DFT results

reaction Ir(CH2CHCHCH2)(Cp)* → Ir(CH2CHCHCH2)* + (Cp)* on Ir(211) precovered with 5.5 H per nm², 1.82 nm² surface supercell / harmonic transition-state theory on rev-vdW-DF2 (remark: this method missed its lab check on clean surfaces' barriers; the barrier may be far too high, as the path may not begin at the reactant's lowest pose; DFT didn't follow the whole path; may be too fast, as any rise to the separated fragments isn't counted) / log10 of the forward rate constant in s⁻¹ (200 °C): -2.7 / log10 of the forward rate constant in s⁻¹ (300 °C): -0.1 / log10 of the forward rate constant in s⁻¹ (400 °C): 1.7 / log10 of the reaction probability per collision from the gas (300 °C, if the layer doesn't block it): 0.0
surface reaction SiHSi_ads → SiH_ads + Si_ads on single-crystal Rh(100) / harmonic transition-state theory on optB88-vdW//rev-vdW-DF2 (remark: the same calculation in rev-vdW-DF2 missed its lab check on barriers; an adsorbate has partly split) / log10 of the forward rate constant in s⁻¹ (200 °C): 2.8 / log10 of the forward rate constant in s⁻¹ (300 °C): 4.6 / log10 of the forward rate constant in s⁻¹ (400 °C): 5.8